Calculated properties

the reactant complex of the gas-phase reaction Si(CH3)2(N(CH3)2)2 + Si(NH2)(OSiH3)3 → Si(CH3)2(N(CH3)2)(NHSi(OSiH3)3) + HN(CH3)2, singlet; second reactant: a molecular model of an amino group on oxide; surface modeled: silicon oxynitride | PW6B95-D3(BJ)//ωB97X-D3(BJ) (remark: not checked against measurements) | enthalpy relative to the separated reactants at 298 K: -31.3 kJ mol⁻¹
an O vacancy near the interface of amorphous Al2O3 on bixbyite In2O3(001), 7.3 Å into the bixbyite In2O3 from interface 1, at a site bonded to 4 In, Fermi level at the VBM of bixbyite In2O3, against O2 molecules | r²SCAN (remark: one site in one model; not converged with the cell's size; not checked against measurements) | E_form(q = +2): 0.37 eV
amorphous In-Ga oxide (In:Ga = 1:2), In atom (neighbours O at 2.13, 2.15, 2.15, 2.18, 2.25 and 2.35 Å; nearest metal Ga at 3.07 Å; 4.85 Å from the defect) at an O vacancy (charge +1; the missing O was bonded to 2 In and 1 Ga; nearest metals Ga at 1.7 Å, In at 2.0 Å, In at 2.3 Å, Ga at 3.4 Å and Ga at 3.4 Å) | r²SCAN (remark: not checked against measurements; a learned potential made the glass; this method's Ga and In couplings were 30 to 70% too small in two measured radicals; the isotropic part lacks core polarization; this form is never the stable one in HSE06) | A_iso(¹¹⁵In): 119 MHz | ¹¹⁵In HFCC (smallest-magnitude principal component): 114 MHz | principal ¹¹⁵In hyperfine coupling constant of intermediate magnitude: 114 MHz | strongest principal hyperfine coupling to the indium-115 nucleus: 129 MHz
reactant complex of the gas-phase reaction Hf(CH3)2Cp2 + Si(O)(OSiH3)2 → Hf(OSi(CH3)(OSiH3)2)(CH3)Cp2, singlet; second reactant: a molecular model of a silanone, which is an Si=O; surface modeled: silica | PBE0-D3(BJ)//ωB97X-D3(BJ) (remark: not checked against measurements) | enthalpy relative to the separated reactants at 298 K: -102.0 kJ mol⁻¹
the gas-phase reaction MoH2Cp2 + SiH3OH → MoH(OSiH3)Cp2 + H2, second reactant: a molecular model of a lone silanol, in its smallest model; surface modeled: silica | ωB97M-V//ωB97X-D3(BJ) (remark: not checked against measurements) | heat of reaction ΔH at 298 K: 6.5 kJ mol⁻¹ | Gibbs free energy of reaction at 100 °C and 1 bar: 28.1 kJ mol⁻¹ | Gibbs free energy of reaction at 200 °C and 1 bar: 33.9 kJ mol⁻¹ | Gibbs free energy of reaction at 300 °C and 1 bar: 39.6 kJ mol⁻¹ | Gibbs free energy of reaction at 400 °C and 1 bar: 45.1 kJ mol⁻¹
the aqueous cleavage of the Si-O bond of Si(CH(CH3)2)(OH)2-OSiH3 (a cluster model of a low-k film or a silane's monolayer) by OH⁻, 3 further explicit waters, etchant at 1 mol/L, associative path | ωB97M-V/C-PCM//B3LYP-D4 (remark: this method missed its lab check) | Gibbs free energy barrier at 25 °C (largest rise from the reactants or any preceding minimum): 54.9 kJ mol⁻¹ | log10(k_Eyring/s⁻¹) per bond at 25 °C with 1 mol/L etchant: 3.2
Ir (space group Fm-3m), in tension along [210], other stresses relaxed | r²SCAN | deformation energy ΔE at 1% strain in tension: 2.5 meV atom⁻¹ | deformation energy ΔE at 2.5% strain in tension: 14.7 meV atom⁻¹ | deformation energy ΔE at 5% strain in tension: 54.3 meV atom⁻¹ | deformation energy ΔE at 7.5% strain in tension: 112.0 meV atom⁻¹
GaN (space group P63mc), decohesion between adjacent (11-20) planes, wurtzite, cleaved across the 1.59 Å interlayer spacing, mixed Ga/N termination on both faces | r²SCAN+rVV10 on r²SCAN geometries (remark: not checked against measurements) | relaxed cleavage energy (sum over both faces, 1×1 cell): 4.33 J m⁻² | sum of the unrelaxed surface energies of the two cleavage faces (γ1 + γ2): 5.24 J m⁻² | peak cohesive stress in unrelaxed cleavage, approximated by the stress at r2SCAN's peak-stress opening: 39.7 GPa
gaseous V(O)Me3, name: trimethyloxovanadium | B2GP-PLYP-D3(BJ)//ωB97X-D3(BJ) (remark: not checked against measurements) | first adiabatic ionization energy (cation relaxes to a rearranged structure): 7.69 eV | EA_vert: 0.47 eV | adiabatic electron affinity: 1.11 eV | vertical electron detachment energy of the anion: 1.42 eV
amorphous HfO2 with 6.7 OH per nm², CF3COOH adsorbed, 1.19 nm² cell | optB88-vdW//r²SCAN+rVV10 (remark: not checked against measurements; one patch of a glass that a learned potential made) | energy of molecular adsorption, with negative values meaning bound: -1.17 eV
beta-Ga2O3 (space group C2/m), C on O's site next to Hf on Ga's site, charge -1, at a 6-fold site of Ga and a 4-fold site of O, C1 symmetry, local vibrational mode: the only one, mainly a stretch of Ga-C | r²SCAN (remark: its lab check passed, but had no case like this) | harmonic frequency: 933 cm⁻¹ | harmonic frequency with ¹³C substituted for ¹²C at the defect C atom: 900 cm⁻¹
diamond cubic Si (space group Fd-3m), Au on Si's site | r²SCAN with HSE06 band edges | E_ZPL (electron capture, initial charge +1): 0.73 eV
gas-phase reaction NCCHO → HCN + CO | transition-state theory on PBE0-D3(BJ) with Lindemann falloff (remark: the same calculation in ωB97M-V missed its lab check on main-group rates) | log10 k (s⁻¹) at 300 °C in 100 Pa N2: -12.0
Si in place of one Cu atom in the top plane of the Cu(110) surface | RPBE on rescaled rev-vdW-DF2 geometries (remark: the same calculation in rev-vdW-DF2 missed its lab check on pure metals) | substitution energy of Si for Cu relative to bulk Si and bulk Cu: -0.42 eV | solute segregation energy (zero at the corresponding site 3.7 Å deep, negative where this site is more stable): -0.24 eV
hydrogen-terminated germanium (110) with one Ge-H bond per top-layer atom, etch step (*Ge)(*GeH)2GeH + HCl(g) → (*Ge)(*GeH)2GeCl + H2(g) (HCl replacing H), 1.36 nm² surface cell | HSE06-D3(BJ)//r²SCAN+rVV10 (remark: its k-points omit Γ, so the gap may be too wide) | slab LUMO energy vs. vacuum after reaction, with any gas-phase product removed: -2.91 eV
BaAu5 (space group P6/mmm), r2SCAN structure | r²SCAN + Boltzmann transport with a constant mean free path (remark: this method missed its lab check; so anisotropic that a polycrystal's value can lie far from the mean) | apparent charge-carrier density from the modulus of the mean Hall constant at 295 K: 4.23 ×10²² cm⁻³ | Hall mobility at 295 K normalized to a 1 nm mean free path: 1.10 cm²/Vs
gaseous Ti(OtBu)⁺, rearranged, cation of: (tert-butoxo)titanium | ωB97M-V//ωB97X-D3(BJ) | 2S+1 (ground state): 3
bare RuAl(110), surface Al atom (bonded to 6 Ru and 3 Al, and to 2 C and Co of the adsorbate; 0.2 Å below the adsorbate-free surface's top heavy atom) beside intact adsorbed dicobalt hexacarbonyl tert-butylacetylene, coverage 1.00 per nm² | RPBE ΔSCF on r²SCAN+rVV10 geometries (remark: its lab check passed, but had no case like this; its calibration, in a metal, may not carry over; at best metastable, as a reacted form is lower) | EB(Al 2p3/2) (EF = 0, calibrated to one experimental line): 72.37 eV
amorphous mixed oxide of indium, gallium and zinc in the atomic proportions 1:3:6, O atom (bonded to 1 Ga and 3 Zn; 3.55 Å from the defect) at interstitial H (charge -1; as H on metal; nearest metals Ga at 1.6 Å, Ga at 2.3 Å, Zn at 2.6 Å, Zn at 3.1 Å and Zn at 3.3 Å) | r²SCAN (remark: not checked against measurements; a learned potential made the glass; usually not the lowest form at this charge; without the cell's charged background, about 0.2 eV higher per unit of positive charge; with the core hole its sign may differ) | O 1s binding energy shift in the initial-state approximation, relative to the O mean in the pristine film: 0.02 eV | change in the atom's initial-state O 1s binding energy on introducing the defect: -0.09 eV
TaC (space group Fm-3m), point defect Ni_{Ta} | RPBE on r²SCAN geometries (remark: not checked against measurements) | heat of solution of nickel (references: bulk Ni and bulk Ta): 3.43 eV
wurtzite AlN with Sc on 16.7% of the cation sites, with the dopants confined to every second basal plane, stress-free, Al40Sc8N48 cell | r²SCAN+rVV10 | Q_Bader(Al), mean: 2.50 e | Q_Bader(Sc), mean: 1.88 e | Q_Bader(N), mean: -2.39 e
O dangling bond (backed by one Si) with added H near the interface of SiO2 on Si0.75Ge0.25(001) strained to Si, depth in a-SiO2 = 5.4 Å, relative to interface 1 | r²SCAN (remark: one site in one model; shallow levels aren't counted; a lower structure may be missing) | sole stable charge state within the Si0.75Ge0.25 band gap: 0.00 e
an isolated pair of neutral Na and Ag atoms, lowest electronic state found, head-on collision, by centre-of-mass energy | scalar-relativistic Hartree-Fock (remark: not checked against measurements) | internuclear separation at closest approach for E = 1000 eV: 0.502 angstrom | internuclear separation at closest approach for E = 3000 eV: 0.3325 angstrom
NiSi2 (space group Fm-3m), freestanding nanowire (growth direction [100], diameter 1.05 nm), 36 atoms per unit cell, composition Ni12Si24 | r²SCAN | electronic density of states at the Fermi energy, N(EF): 0.291 states/(eV atom)